Computed values

ordered NbAs$_{0.25}$P$_{0.75}$ [C2] (-0.75% (001) biaxial strain) was studied in optB88-vdW, where its electronic density of states near the Fermi level (within about 0.2 eV) equals 0.125 states/eV per atom.
Zr$_2$NbC$_2$N [I4/mmm] was studied in HSE06, where its V/N equals 12.0 Å^3/atom.
Within PBEsol, Cs2HgSe [Fm-3m] is found to have a harmonic average of the effective mass of holes over crystal directions of 0.872 mₑ, a modulus of rigidity (Hill average) of 8.30 GPa, a Young's modulus (Voigt–Reuss–Hill average) of 21.31 GPa, an elastic stiffness constant C$_{11}$ of 22.24 GPa and an elastic stiffness constant C$_{12}$ of 13.57 GPa.
Within r2SCAN, CdTe is found to have a cell parameter a of 6.558 angstrom, a crystal density of 5.653 g cm⁻³, an average distance from each atom to its closest neighbor of 2.840 angstrom and an average bond length from Cd to its 4 closest atoms of 2.840 angstrom. In experiments on it, a = 6.481 Å (cubic) and the density is 5.86 g/cm³ (cubic).